Simulation summary

hybrid DFT (HSE06) run on Ta2Si in I4/mcm, Ga substituting for Ta, 1 in 16 finished: D(E) averaged from about 0.4 eV below to about 0.4 eV above E_F = 0.406 states/eV per atom
HISS run on AlCu₇ in Fm3̄m, neutral copper vacancy (V_Cu) (next to 2 Al and 10 Cu), supercell of 32 atoms finished: D(E) averaged from about 0.4 eV below to about 0.4 eV above E_F = 0.217 states/eV per atom
DFT (r2SCAN) run on CsSnSb in C2/m finished: shortest interatomic contact = 2.931 Å
PET-OMat-S (machine-learned potential) run on Ge₃MgRh₄Sr₂ in C222, bismuth substitutional on germanium (Bi_Ge) (4-fold site), 1/9 substitution finished: substitution energy E_sub = 0.49 eV
DFT (r2SCAN) run on HRhS2, As substituting for S (4-fold site) in a sheet, 1 in 16 (remark: doubtful) finished: vacuum work function = 5.57 eV
hybrid DFT (HSE06) run on Bi₂O₇Sr₂ in Imma, arsenic substitutional on bismuth (As_Bi) (site 1 of 2), 1/8 substitution finished: calculated widest band gap in the vicinity of the Fermi level = 1.626 eV, calculated E_gap (HOMO-LUMO) = 1.626 eV
MACE-MPA-0 (machine-learned potential) run on C₄Fe₂LuMn₂Sc in C2 finished: volume = 10.8 A^3/atom
DFT-LDA run on Cu2Te in C2/m, neutral Te interstitial, 24-atom cell finished: D(E) averaged from about 0.4 eV below to about 0.4 eV above E_F = 0.289 states/eV per atom
DFT (PBEsol) run on Cu₂Hf₃Ru in P4/mmm finished: lowest zone-center optical phonon frequency (negative if imaginary) = 66.23 cm^-1
r2SCAN+SOC run on S₃SeTaW in Cm, free-standing 2D crystal, 1 layer thick finished: D(E) averaged from about 0.2 eV below to about 0.2 eV above E_F = 0.432 states/eV per atom
vdW-DF2 run on 2H-CuO₂Sc in P6₃/mmc, platinum substitutional on copper (Pt_Cu), 1/8 substitution (remark: doubtful: the moment doesn't fit the electron count, so bands are partly filled on this k-mesh) finished: total spin moment per cell = 0.876 μB, maximum atom-resolved spin moment = 0.354 μB
HISS run on STeW, neutral tungsten on the tellurium site (W_Te) in a sheet, supercell of 48 atoms finished: calculated widest band gap in the vicinity of the Fermi level = 1.112 eV, calculated E_gap (HOMO-LUMO) = 1.112 eV, total spin moment per cell = 2 μB, maximum atom-resolved spin moment = 1.532 μB
DFT (PBEsol) run on Cd₄STe₅Zn₂ in Cm, antimony substitutional on tellurium (Sb_Te) (site 1 of 5), 1/15 substitution finished: substitution energy E_sub = 1.58 eV
hybrid DFT (HSE06) run on Zn4CdS4Se in I-4 finished: ΔE_f = -0.88 eV/atom
DFT (PBEsol) run on Ga₂NY₄ in I4/mmm finished: incompressibility = 78 GPa
hybrid DFT (HSE06) run on FeNa₂Se₂ in Ibam, aluminum substitutional on iron (Al_Fe), 1/6 substitution (remark: not the ground state) finished: calculated widest band gap in the vicinity of the Fermi level = 1.579 eV, calculated E_gap (HOMO-LUMO) = 1.579 eV, total spin moment per cell = 19 μB, maximum atom-resolved spin moment = 3.447 μB
DFT (PBEsol) run on NbW₂ in Cmmm, (100) slab, 6.4 Å slab finished: vacuum work function = 4.18 eV
DFT (r2SCAN) run on AlCa₄Sn₃ in I4/mcm, (101) slab, 10.6 Å slab finished: surface energy = 0.80 J m⁻²
PBEsol+SOC run on Co₅Pd₃ in I4/mmm finished: D(E) averaged from about 0.4 eV below to about 0.4 eV above E_F = 1.139 states/eV per atom, maximum atom-resolved spin moment = 1.812 μB, magnitude of the largest atomic orbital magnetic moment = 0.095 μB
DFT (r2SCAN) run on AsGa₄InP₄ in R3m, neutral phosphorus on the gallium site (P_Ga) (site 4 of 4), supercell of 30 atoms finished: calculated widest band gap in the vicinity of the Fermi level = 0.333 eV, calculated E_gap (HOMO-LUMO) = 0.333 eV
hybrid DFT (HSE06) run on BiCu₇O₁₂ in Im3̄, neutral hydrogen at an interstitial site (Hᵢ), supercell of 40 atoms finished: D(E) averaged from about 0.4 eV below to about 0.4 eV above E_F = 0.237 states/eV per atom
vdW-DF3-opt1 run on Ru5PdGa6 in Immm, (001) surface, 19.1 Å film finished: vacuum work function = 4.98 eV
hybrid DFT (HSE06) run on ZrZnInAl in Pmmm, Ag substituting for In, 1 in 8 finished: D(E) averaged from about 0.4 eV below to about 0.4 eV above E_F = 0.237 states/eV per atom
SevenNet-l3i5 (machine-learned potential) run on YFeGe in I4/mmm finished: incompressibility = 89 GPa